Simulation summary

revTPSS run on ZrTa2Nb3 in P4/mmm finished: V/N = 18 Å3/atom
HSE06 run on NaAlSbH in P6_3mc finished: V/N = 22 Å3/atom